Simulation summary

single Cu adatom at a close-packed step of Ni(100) by RPBE -> energy at the lower step edge relative to the terrace -0.323 eV
a single Pd adatom at a B step (with a triangular microfacet) of Ru(0001) by RPBE -> energy at the lower step edge relative to the terrace -0.509 eV
single Sb adatom at a close-packed step of Ir(100) by RPBE -> energy at the lower step edge relative to the terrace 0.169 eV
single Co atom adsorbed at an A-type, square-microfaceted step of Mg(0001) by GGA-PBEsol (remark: the adatom is metastable, as it's lower once it enters or rearranges the surface) -> energy at the lower step edge relative to the terrace -1.068 eV
one adsorbed Al atom at an A-type step (square microfacet) of Al(111) with an alternating Al–Ag step edge by RPBE (remark: the adatom is metastable, as it's lower once it enters or rearranges the surface; the added element's arrangement is assumed) -> energy at the lower step edge relative to the terrace -0.618 eV
single Zr adatom at a close-packed step of Pt(100) by GGA-PBEsol (remark: the adatom is metastable, as it's lower once it enters or rearranges the surface) -> energy at the lower step edge relative to the terrace -0.486 eV
single Fe atom adsorbed at an A-type, square-microfaceted step of Co(0001) by r2SCAN+rVV10 -> energy at the lower step edge relative to the terrace -0.512 eV
single Fe atom adsorbed at an A-type, square-microfaceted step of Hf(0001) by RPBE (remark: functionals disagree on its spin; the slab's magnetism may be an artefact) -> energy at the lower step edge relative to the terrace -0.848 eV
single Bi adatom at a close-packed step of Rh(100) by r2SCAN+rVV10 (remark: the program warned about an electronic state; the slab's magnetism may be an artefact) -> energy at the lower step edge relative to the terrace -0.202 eV